Simulation summary

DFT-PBEsol predicts that the band of the symmetric C-H stretch of CH2 bonded to C and N (mixed with the symmetric C-H stretch of CH3 bonded to C; one mode per cell) at the reacting site after the step O-H* + SiMe3(NEt2) → O-SiMe2(NEt2)* + CH4 on hydroxylated α-cristobalite SiO2(101) (single silanols, 4.9 OH/nm²) (computational cell 1.6 nm² in area) (remark: not checked against measurements; the product may have lower forms; rough, from few k-points) has an infrared intensity per cell, sum of the two in-plane polarizations of 38 km/mol.